Compound & Space group & System & Theory & Remark & Result \\
\hline
orthorhombic Ba$_2$Rh$_3$PdSb$_4$ & C222 & $\mathrm{Cd_{Sb}}$ (site 2 of 3), 1/12 substitution & HSE12s & - & density of states within about 0.4 eV of the Fermi level 0.449 states/eV per atom \\
L12 Pd$_3$Sn & Pm$\bar{3}$m & $\mathrm{Mo_{Sn}}$, 1/8 substitution & DFT-r2SCAN & - & substitution energy 2.37 eV \\
Ti5ZnGa2 & I4/mmm & (100) surface, 4.0 Å film & DFT-PBEsol & - & work function 3.97 eV \\
Zr$_3$TiTe$_8$ & - & 2D form & DFT-HSE06 & - & calculated gap between filled and empty levels 0.000 eV \\
tetragonal Co$_2$VSi$_2$ & I4/mmm & - & MS-PBEl & - & density of states within about 0.4 eV of the Fermi level 0.632 states/eV per atom \\
As$_2$K$_5$Rb(11$\bar{2}$0) & No. 156 & 11.5 Å slab & DFT (LDA) & - & electron affinity 2.52 eV \\
monoclinic In$_2$Ga$_2$SnO$_8$ & C2/m & $\mathrm{V_{O}}^{×}$ (next to 3 Ga and 1 In), 39-atom supercell, elemental reference states & r2SCAN+rVV10 & - & formation energy 4.56 eV \\
orthorhombic EuZnCuGa$_2$ & I2$_1$2$_1$2$_1$ & - & PET-OMat-S (machine-learned potential) & - & shear modulus (Hill average) 28.04 GPa; Young's modulus (Hill average) 73.04 GPa; highest zone-centre vibration of the computed cell 227.7 cm⁻¹; energy of mixing from EuCu2Ga2 and EuZn2Ga2 in the P4/nmm structure 2.882 meV/atom; Poisson's ratio (Hill average) 0.302; longitudinal speed of sound in a polycrystal 3.684 km/s \\
Ta2Nb2TiC5 & R3m & neutral Ta-on-Nb antisite (site 1 of 2), 40-atom cell, from the pure elements & SevenNet-l3i5 (machine-learned potential) & - & formation energy -0.24 eV \\
tetragonal Ti$_4$IrRh & P4/mmm & (101)-oriented surface, 5.8-Å-thick slab & DFT-HSE06 & - & work function 3.27 eV \\
monoclinic SnGe$_3$Si & Cm & $\mathrm{N_{Ge}}$ (site 1 of 6), 1/18 substitution & DFT-r2SCAN & - & substitution energy 1.61 eV \\
Cr3Ge & Pm-3n & - & OFR2 & - & density of states within about 0.4 eV of the Fermi level 0.760 states/eV per atom \\
Cs2NaLi2Br5 & C2/m & - & DFT-r2SCAN & doubtful: the cell and its end members may not have kept one structure & energy of mixing from Cs2Li3Br5 and Cs2Na3Br5 in the C2/m structure -22.21 meV/atom \\
orthorhombic Sc$_2$NiAs & Amm2 & (010)-oriented surface, 7.3-Å-thick slab & DFT-PBEsol & - & work function 3.67 eV \\
L21 YAg$_2$In & - & (110)-oriented surface, 4.9-Å-thick slab & HISS & - & work function 3.69 eV \\
monoclinic SrAsH & P2$_1$/m & (110)-oriented surface, 6.3-Å-thick slab & DFT-r2SCAN & - & surface energy 0.36 J/m² \\